- ZrSn2F8 (C2): rev-vdW-DF2 volume 16.9 Å³ per atom
- LaMgGeH (P-6m2): HSE06 volume 18.8 Å³ per atom
- InI (Fm-3m): r2SCAN+rVV10 density 4.93 g/cm³, energy above competing phases 62 meV/atom, cohesive energy 2.51 eV/atom [experiment: InI (Cmcm): density 5.32 g/cm³, cohesive energy 2.35 eV per atom]
- CaY3Pd4 (Im-3m), wavelength: 633, thickness: 10: PBEsol, from the optical spectrum plasma energy of the free electrons 5.88 eV
- Ra2LuTaO6 (Fm-3m): a calculation of effective masses (r2SCAN on HSE06's structure, without spin-orbit coupling) mean hole mass 2.15 mₑ, density-of-states mass of the electrons 5.09 mₑ, electron mass in the lightest direction 0.69 mₑ, electron mass in the heaviest direction 0.69 mₑ, electrons' distance to the next band at their edge 1.16 eV, density-of-states mass of the holes 5.97 mₑ
- WC-type ZrSe: r2SCAN+rVV10 volume 19.9 Å³ per atom
- TaSbO4 (P21/c): r2SCAN (remark: without LO-TO splitting) top optical phonon 817 cm⁻¹
- MgCoRhO4 (Imma): r2SCAN energy of formation -1.66 eV per atom
- Mg3Ni2CuH3 (P-3m1): r2SCAN shear modulus 44 GPa, Young's modulus 113 GPa
- LiMgAuIn (F-43m): PBEsol calculated band gap 0.00 eV
- antiperovskite Sc3SnC: r2SCAN least plasma energy over polarisations 2.99 eV, share of sunlight that a flat surface absorbs 55 %, plasmonic quality −ε1/ε2 at 633 nm 0.00, reflectance at 633 nm 47 %, contrast of the reflectance between polarisations at 633 nm 0 points, ratio of the second-greatest to the greatest of the three principal plasma energies 1
- Th3Mg2C (P4132): PBEsol density 8.70 g/cm³, states at Fermi level 0.88 per eV per atom
- TiNiGe (Pnma): a learned potential, quasi-harmonic to first order, on a structure that the potential relaxed and DFT didn't mean linear thermal expansion at 300 K by a learned potential 9.6 10⁻⁶/K, mean linear thermal expansion from 300 to 1000 K by a learned potential 10.3 10⁻⁶/K, mean Grüneisen parameter at 300 K by a learned potential 1.69, thermal pressure coefficient at 300 K by a learned potential 4.62 MPa/K, thermal expansion along a at 300 K by a learned potential 7.5 10⁻⁶/K, thermal expansion along b at 300 K by a learned potential 13.2 10⁻⁶/K
- Ba2HfTe2Se2 (I4/mmm): derived from perturbation theory for the dielectric response (r2SCAN) largest principal refractive index 2.90, largest principal Born charge of Hf 8.27 e
- Ca2IClF2 (P4mm): vdW-DF3-opt2 density 3.84 g/cm³, energy above competing phases 20 meV/atom
- CaIr2Ge2 (I4/mmm): r2SCAN width of the hyperbolic range of photon energy 0.00 eV, chroma C* 9, lightness L* 72, redness a* -3, yellowness b* 9, least plasma energy over polarisations 3.85 eV